Calculated properties

Task: estimate the hybrid DFT (HSE06) result for a missing aluminum atom paired with a nitrogen-on-oxygen substitution in theta-aluminum(III) oxide (charge +1, spin 1/2, on the Al site with 4 O at a mean 1.77 Å and the O site with 3 Al at a mean 1.83 Å, about C1 symmetry, nucleus: O with 3 Al at 1.74 to 1.90 Å, 2.63 Å from the atom with the most spin).
Answer: principal ¹⁷O hyperfine value (smallest in size) -5.06 MHz, principal ¹⁷O hyperfine value (middle in size) -5.14 MHz, principal ¹⁷O hyperfine value (largest in size) -14.5 MHz and core-polarization part of the isotropic ¹⁷O hyperfine coupling 2.12 MHz

Q: What does hybrid DFT (HSE06) give for a ruthenium-on-zirconium substitution in baddeleyite (zirconium(IV) oxide) (charge +1, spin 3/2, about C1 symmetry, nucleus: O with 1 Ru at 1.91 Å and 2 Zr at 2.26 to 2.27 Å, 1.91 Å from the atom with the most spin)?
A: The principal ¹⁷O hyperfine value (smallest in size) is -6.23 MHz, the principal ¹⁷O hyperfine value (middle in size) is 8.17 MHz, the principal ¹⁷O hyperfine value (largest in size) is -19.0 MHz and the core-polarization part of the isotropic ¹⁷O hyperfine coupling is 9.54 MHz.

Task: estimate the hybrid DFT (HSE06) result for a native oxygen interstitial paired with a tungsten-on-hafnium substitution in baddeleyite-type hafnium(IV) oxide (charge -1, spin 1/2, about C1 symmetry, nucleus: O with 1 W at 1.99 Å and 2 Hf at 2.07 to 2.14 Å, 1.99 Å from the atom with the most spin).
Answer: principal ¹⁷O hyperfine value (smallest in size) 7.40 MHz, principal ¹⁷O hyperfine value (middle in size) 8.03 MHz, principal ¹⁷O hyperfine value (largest in size) -13.7 MHz and core-polarization part of the isotropic ¹⁷O hyperfine coupling 3.91 MHz

Q: What does hybrid DFT (HSE06) give for a lead-on-silicon substitution in alpha-quartz silicon(IV) oxide (charge -1, spin 1/2, about C1 symmetry, nucleus: O with 1 Si at 1.57 Å and 1 Pb at 2.11 Å, 2.11 Å from the atom with the most spin)?
A: The principal ¹⁷O hyperfine value (smallest in size) is -56.5 MHz, the principal ¹⁷O hyperfine value (middle in size) is -56.7 MHz, the principal ¹⁷O hyperfine value (largest in size) is -86.1 MHz and the core-polarization part of the isotropic ¹⁷O hyperfine coupling is 6.85 MHz.